TiAs$_{2}$ (#58) by r2SCAN -> second-order elastic constant C$_{11}$ 214 GPa, second-order elastic constant C$_{12}$ 59.4 GPa, second-order elastic constant C$_{13}$ 63.8 GPa, second-order elastic constant C$_{22}$ 210 GPa, second-order elastic constant C$_{23}$ 70.5 GPa, second-order elastic constant C$_{33}$ 204 GPa
pyrochlore In$_{2}$Ir$_{2}$O$_{7}$ by r2SCAN -> second-order elastic constant C$_{11}$ 361 GPa, second-order elastic constant C$_{12}$ 146 GPa, second-order elastic constant C$_{44}$ 77.8 GPa
ScZrGe$_{4}$ (#38) by r2SCAN -> second-order elastic constant C$_{11}$ 219 GPa, second-order elastic constant C$_{12}$ 71.3 GPa, second-order elastic constant C$_{13}$ 56.8 GPa, second-order elastic constant C$_{22}$ 188 GPa, second-order elastic constant C$_{23}$ 57.9 GPa, second-order elastic constant C$_{33}$ 137 GPa
VPtGe (#11) by r2SCAN -> second-order elastic constant C$_{46}$ 9.7 GPa
Rh2Ir2Cu (P-3m1) by r2SCAN -> second-order elastic constant C$_{11}$ 505 GPa, second-order elastic constant C$_{12}$ 180 GPa, second-order elastic constant C$_{13}$ 171 GPa, second-order elastic constant C$_{33}$ 470 GPa, second-order elastic constant C$_{44}$ 93.9 GPa, second-order elastic constant C$_{14}$ -13.7 GPa
Cu$_{2}$ZrTe$_{2}$S (#12) by r2SCAN -> second-order elastic constant C$_{11}$ 85.6 GPa, second-order elastic constant C$_{12}$ 28.3 GPa, second-order elastic constant C$_{13}$ 23.8 GPa, second-order elastic constant C$_{22}$ 91.1 GPa, second-order elastic constant C$_{23}$ 23.6 GPa, second-order elastic constant C$_{33}$ 53.9 GPa
LaZrF$_{7}$ (#4) by r2SCAN -> second-order elastic constant C$_{46}$ 1.9 GPa
tetragonal Na$_{3}$SbS$_{4}$ (#114) by r2SCAN -> second-order elastic constant C$_{11}$ 46.7 GPa, second-order elastic constant C$_{12}$ 8.6 GPa, second-order elastic constant C$_{13}$ 16.6 GPa, second-order elastic constant C$_{33}$ 33.3 GPa, second-order elastic constant C$_{44}$ 5.7 GPa, second-order elastic constant C$_{66}$ 11.7 GPa
Mg$_{5}$Ga$_{4}$ (#12) by r2SCAN -> second-order elastic constant C$_{11}$ 86.2 GPa, second-order elastic constant C$_{12}$ 34.1 GPa, second-order elastic constant C$_{13}$ 42.8 GPa, second-order elastic constant C$_{22}$ 91.3 GPa, second-order elastic constant C$_{23}$ 35.4 GPa, second-order elastic constant C$_{33}$ 73.9 GPa
ordered Hf$_{0.5}$Ti$_{2.5}$N$_{2}$ (#12) by r2SCAN -> second-order elastic constant C$_{11}$ 420 GPa, second-order elastic constant C$_{12}$ 109 GPa, second-order elastic constant C$_{13}$ 135 GPa, second-order elastic constant C$_{22}$ 429 GPa, second-order elastic constant C$_{23}$ 116 GPa, second-order elastic constant C$_{33}$ 375 GPa
InCrBr3 (P21/c) by r2SCAN+U+rVV10 -> second-order elastic constant C$_{44}$ 11.5 GPa, second-order elastic constant C$_{55}$ 17.1 GPa, second-order elastic constant C$_{66}$ 10.4 GPa, second-order elastic constant C$_{15}$ 3.9 GPa, second-order elastic constant C$_{25}$ 2.0 GPa, second-order elastic constant C$_{35}$ 3.2 GPa
Zn$_{2}$V$_{2}$O$_{7}$ (#2) by r2SCAN -> second-order elastic constant C$_{44}$ 38.0 GPa, second-order elastic constant C$_{55}$ 35.1 GPa, second-order elastic constant C$_{66}$ 39.3 GPa, second-order elastic constant C$_{14}$ -0.8 GPa, second-order elastic constant C$_{15}$ -13.6 GPa, second-order elastic constant C$_{16}$ 16.5 GPa
CuGa$_{2}$AsSe$_{2}$ (#36) by r2SCAN -> second-order elastic constant C$_{11}$ 112 GPa, second-order elastic constant C$_{12}$ 45.6 GPa, second-order elastic constant C$_{13}$ 31.8 GPa, second-order elastic constant C$_{22}$ 111 GPa, second-order elastic constant C$_{23}$ 32.5 GPa, second-order elastic constant C$_{33}$ 131 GPa
Zr$_{3}$CoNiAuAl$_{3}$ (#174) by r2SCAN -> second-order elastic constant C$_{11}$ 237 GPa, second-order elastic constant C$_{12}$ 71.1 GPa, second-order elastic constant C$_{13}$ 115 GPa, second-order elastic constant C$_{33}$ 195 GPa, second-order elastic constant C$_{44}$ 101 GPa
Sc$_{4}$SiSe$_{3}$ (#13) by r2SCAN -> second-order elastic constant C$_{11}$ 151 GPa, second-order elastic constant C$_{12}$ 42.7 GPa, second-order elastic constant C$_{13}$ 55.3 GPa, second-order elastic constant C$_{22}$ 150 GPa, second-order elastic constant C$_{23}$ 52.8 GPa, second-order elastic constant C$_{33}$ 140 GPa
MgFe$_{2}$B$_{4}$ (#71) by r2SCAN -> second-order elastic constant C$_{11}$ 525 GPa, second-order elastic constant C$_{12}$ 81.3 GPa, second-order elastic constant C$_{13}$ 68.8 GPa, second-order elastic constant C$_{22}$ 330 GPa, second-order elastic constant C$_{23}$ 102 GPa, second-order elastic constant C$_{33}$ 441 GPa
ScTiSi$_{2}$ (#38) by r2SCAN -> second-order elastic constant C$_{11}$ 256 GPa, second-order elastic constant C$_{12}$ 93.9 GPa, second-order elastic constant C$_{13}$ 42.0 GPa, second-order elastic constant C$_{22}$ 195 GPa, second-order elastic constant C$_{23}$ 61.8 GPa, second-order elastic constant C$_{33}$ 291 GPa
Sc$_{3}$Ni$_{4}$ (#148) by r2SCAN -> second-order elastic constant C$_{11}$ 150 GPa, second-order elastic constant C$_{12}$ 103 GPa, second-order elastic constant C$_{13}$ 91.0 GPa, second-order elastic constant C$_{33}$ 193 GPa, second-order elastic constant C$_{44}$ 32.8 GPa, second-order elastic constant C$_{14}$ 0.3 GPa
Sr6RhPt (P-31c) by r2SCAN -> second-order elastic constant C$_{11}$ 34.2 GPa, second-order elastic constant C$_{12}$ 11.5 GPa, second-order elastic constant C$_{13}$ 13.3 GPa, second-order elastic constant C$_{33}$ 42.0 GPa, second-order elastic constant C$_{44}$ 12.4 GPa, second-order elastic constant C$_{15}$ -0.4 GPa
Sc$_{5}$AsS$_{4}$ (#71) by r2SCAN -> second-order elastic constant C$_{44}$ 41.3 GPa, second-order elastic constant C$_{55}$ 102 GPa, second-order elastic constant C$_{66}$ 41.2 GPa
Ta$_{2}$NbW$_{2}$Mo$_{4}$ (#12) by r2SCAN -> second-order elastic constant C$_{46}$ 1.2 GPa
Sr3Mg4Au4 (Immm) by r2SCAN -> second-order elastic constant C$_{44}$ 16.5 GPa, second-order elastic constant C$_{55}$ 15.9 GPa, second-order elastic constant C$_{66}$ 38.8 GPa
MgV4O8 (Cm) by r2SCAN+U -> second-order elastic constant C$_{44}$ 74.8 GPa, second-order elastic constant C$_{55}$ 52.1 GPa, second-order elastic constant C$_{66}$ 64.5 GPa, second-order elastic constant C$_{15}$ -1.7 GPa, second-order elastic constant C$_{25}$ 20.7 GPa, second-order elastic constant C$_{35}$ -4.6 GPa
Ba$_{3}$Pd$_{4}$Zn$_{2}$In$_{2}$ (#164) by r2SCAN -> second-order elastic constant C$_{11}$ 72.2 GPa, second-order elastic constant C$_{12}$ 50.8 GPa, second-order elastic constant C$_{13}$ 31.8 GPa, second-order elastic constant C$_{33}$ 58.1 GPa, second-order elastic constant C$_{44}$ 16.0 GPa, second-order elastic constant C$_{14}$ -2.8 GPa
Li2(UO2)3(P2O7)2 (P-1) by r2SCAN -> second-order elastic constant C$_{11}$ 63.2 GPa, second-order elastic constant C$_{12}$ 21.8 GPa, second-order elastic constant C$_{13}$ 40.4 GPa, second-order elastic constant C$_{22}$ 132 GPa, second-order elastic constant C$_{23}$ 23.1 GPa, second-order elastic constant C$_{33}$ 80.4 GPa
(O$_{2}$)BiF$_{6}$ (#2) by r2SCAN+rVV10 -> second-order elastic constant C$_{11}$ 37.6 GPa, second-order elastic constant C$_{12}$ 12.4 GPa, second-order elastic constant C$_{13}$ 11.3 GPa, second-order elastic constant C$_{22}$ 28.4 GPa, second-order elastic constant C$_{23}$ 13.5 GPa, second-order elastic constant C$_{33}$ 44.4 GPa
LaPt3Au2 (P6/mmm) by r2SCAN -> second-order elastic constant C$_{11}$ 249 GPa, second-order elastic constant C$_{12}$ 121 GPa, second-order elastic constant C$_{13}$ 111 GPa, second-order elastic constant C$_{33}$ 309 GPa, second-order elastic constant C$_{44}$ 44.4 GPa
ScCuSi (#62) by r2SCAN -> second-order elastic constant C$_{44}$ 96.3 GPa, second-order elastic constant C$_{55}$ 67.4 GPa, second-order elastic constant C$_{66}$ 72.5 GPa
ordered Mg$_{0.5}$Zn$_{2.5}$Ag$_{2}$ (#123) by r2SCAN -> second-order elastic constant C$_{11}$ 100 GPa, second-order elastic constant C$_{12}$ 93.0 GPa, second-order elastic constant C$_{13}$ 84.7 GPa, second-order elastic constant C$_{33}$ 102 GPa, second-order elastic constant C$_{44}$ 62.5 GPa, second-order elastic constant C$_{66}$ 66.2 GPa
Ta3Mn8Al (P3m1) by r2SCAN -> second-order elastic constant C$_{11}$ 263 GPa, second-order elastic constant C$_{12}$ 45.8 GPa, second-order elastic constant C$_{13}$ 54.6 GPa, second-order elastic constant C$_{33}$ 296 GPa, second-order elastic constant C$_{44}$ 94.4 GPa, second-order elastic constant C$_{14}$ 2.6 GPa
AuZnAl (#70) by r2SCAN -> second-order elastic constant C$_{11}$ 138 GPa, second-order elastic constant C$_{12}$ 80.4 GPa, second-order elastic constant C$_{13}$ 101 GPa, second-order elastic constant C$_{22}$ 141 GPa, second-order elastic constant C$_{23}$ 90.0 GPa, second-order elastic constant C$_{33}$ 123 GPa
Sr$_{2}$CoIr (#160) by r2SCAN+rVV10 -> second-order elastic constant C$_{11}$ 106 GPa, second-order elastic constant C$_{12}$ 42.4 GPa, second-order elastic constant C$_{13}$ 6.4 GPa, second-order elastic constant C$_{33}$ 47.4 GPa, second-order elastic constant C$_{44}$ 4.2 GPa, second-order elastic constant C$_{14}$ 1.8 GPa